[r²SCAN] In8GaSn5 (I-4): field gradient Vzz (Ga) = -0.59 ×10²¹ V/m², field gradient's asymmetry (Ga) = 0.00, quadrupole coupling size (Ga) = 2.43 MHz, highest NQR line (Ga) = 1.21 MHz
[r²SCAN] BaSrSn3 (Cmcm): field gradient Vzz (Ba) = -4.41 ×10²¹ V/m², field gradient's asymmetry (Ba) = 0.09, quadrupole coupling size (Ba) = 25.1 MHz, highest NQR line (Ba) = 12.6 MHz, field gradient Vzz (Sr) = 1.29 ×10²¹ V/m², field gradient's asymmetry (Sr) = 0.63
[r2SCAN+rVV10] K4HfSe4 (P42/nmc): field gradient Vzz (K) = -0.90 ×10²¹ V/m², field gradient's asymmetry (K) = 0.91, quadrupole coupling size (K) = 1.31 MHz, highest NQR line (K) = 0.743 MHz, field gradient Vzz (Hf) = 0.38 ×10²¹ V/m², field gradient's asymmetry (Hf) = 0.00
[r²SCAN] Ir2Zn3Ga (C2/c): field gradient Vzz (Ga) = 15.5 ×10²¹ V/m², field gradient's asymmetry (Ga) = 0.98, quadrupole coupling size (Ga) = 64.0 MHz, highest NQR line (Ga) = 36.7 MHz
[r²SCAN] CaAgGa4 (Cmcm): field gradient Vzz (Ca) = 1.15 ×10²¹ V/m², field gradient's asymmetry (Ca) = 0.04, quadrupole coupling size (Ca) = 1.14 MHz, highest NQR line (Ca) = 0.243 MHz, field gradient Vzz (Ag) = -1.57 ×10²¹ V/m², field gradient's asymmetry (Ag) = 0.05
[r²SCAN] La3AgGa2 (P4/mmm): field gradient Vzz (Ga) = -4.58 ×10²¹ V/m², field gradient's asymmetry (Ga) = 0.00, quadrupole coupling size (Ga) = 18.9 MHz, highest NQR line (Ga) = 9.47 MHz
[r²SCAN] CrAsSe (P213): field gradient Vzz (Cr) = -0.26 ×10²¹ V/m², field gradient's asymmetry (Cr) = 0.00, quadrupole coupling size (Cr) = 0.960 MHz, highest NQR line (Cr) = 0.480 MHz, field gradient Vzz (As) = 34.8 ×10²¹ V/m², field gradient's asymmetry (As) = 0.00
[r²SCAN] NaAcOSe (P4/nmm): field gradient Vzz (O) = 0.22 ×10²¹ V/m², field gradient's asymmetry (O) = 0.00, quadrupole coupling size (O) = 0.138 MHz, highest NQR line (O) = 0.041 MHz, field gradient Vzz (Se) = 0.48 ×10²¹ V/m², field gradient's asymmetry (Se) = 0.00